NiIr4 (space group C2/m, #12), Cu atom occupying an Ir lattice site, substituted fraction x = 1/24; HSE06 (remark: doubtful: it includes the strain energy of another functional's geometry); substitution energy: 0.32 eV
Bi2AgSe3Cl (010) (space group P21/m, #11), film thickness 8.2 Å; LDA (remark: doubtful: it includes the strain energy of another functional's geometry); surface energy: 0.48 J/m2
CaFeSn3 (space group I4mm); PBEsol; formation energy: -0.23 eV/atom
Rh2ZnB (space group Cmcm), (110) surface, 5.6 Å film; HISS (remark: doubtful: it includes the strain energy of another functional's geometry); surface energy: 2.12 J/m2
La2Sc2Bi2P (space group I4/mmm), Sb substituting for Bi, 1 in 10; HSE06; density of states within about 0.4 eV of the Fermi level: 0.662 states/eV per atom
LuAgTe2 (space group P-3m1), (10-10) surface, 11.1 Å film; HSE12s; electron affinity: 4.10 eV
Sc2BaAs2 (100) (space group I4/mmm, #139), film thickness 8.8 Å; vdW-DF3-opt1 (remark: doubtful: it includes the strain energy of another functional's geometry); surface energy: 1.14 J/m2
AlIn2N3 (space group R3, #146), C atom occupying a N lattice site (site 2 of 4), substituted fraction x = 1/24; rev-vdW-DF2; calculated widest gap near the Fermi level: 0.344 eV; calculated gap between filled and empty levels: 0.000 eV
IrRu (space group Cm, #8), Au atom occupying a Ru lattice site (site 5 of 5), substituted fraction x = 1/15; MS0 (remark: doubtful: it includes the strain energy of another functional's geometry); substitution energy: 1.54 eV
Zr3GeO8 (space group I-42m, #121), Ag atom occupying a Zr lattice site (8-fold site), substituted fraction x = 1/6; r²SCAN+rVV10; net spin moment of the cell: 1 μB; largest spin moment on one atom: 0.259 μB
La3N2S (11-20) (space group P-3m1, #164), film thickness 3.8 Å; optB88-vdW; calculated band gap: 0.00 eV
Al3Ga5P4As4 (space group P-1); HSE06; calculated band gap: 0.00 eV